r2SCAN with semicore states gives an O atom (bonded to 1 In, 1 Ga and 2 Zn at 1.85 to 2.14 Å) in amorphous InGaZnO4 (cooled at 3 K/ps) (defect-free, quenched sample 3) (remark: such values missed their lab check; a learned potential made the glass; the sign means little, as η is near 1) a C_Q (e²qQ/h) of ¹⁷O of 2.27 MHz.